DFT results

Q: What does r²SCAN give for TiSi2 (Strukturbericht C54), (131) twin boundary, C on Si site (one solute atom per 0.73 nm², with a the shortest axis and c the longest) (remark: not checked against measurements)?
A: The free-surface segregation energy from its most stable form, off the lattice sites beside an empty Si site, in bulk TiSi2 (negative if bound) (solute at its most stable site on either fracture surface) is -1.82 eV.